DFT results

HSE gives Mn3Fe9Co2Ni in No. 8 (remark: doubtful: it includes the strain energy of another functional's geometry) a mixing enthalpy with respect to R3m MnFe3Ni and R3m MnFe3Co of -69.90 meV atom⁻¹.